Simulation summary

PET-MAD-S 1.6 (machine-learned potential) run on hexagonal intermetallic Li3PdGa3Sn2 (P-62m, #189) finished: lowest optical phonon at the zone centre (negative if imaginary) = 73.52 cm⁻¹
GLLB-SC run on TiO2 (P3121) (remark: doubtful) finished: hole mass (harmonic mean over directions) = 2.355 m_e [experiment: TiO2 (anatase, I41/amd): hole mass = 0.8 m_e (298 K)]
PBEsol run on CsTaN2O8 (C2/m) finished: volume = 14.0 Å³ per atom
PET-OMat-S (machine-learned potential) run on trigonal intermetallic Hf3NbZn8 (P3m1, #156) finished: shear modulus (Hill average) = 62.05 GPa, Young's modulus (Hill average) = 157.6 GPa, elastic constant C11 = 202.3 GPa, elastic constant C12 = 67.51 GPa, elastic constant C13 = 76.66 GPa, elastic constant C33 = 182.8 GPa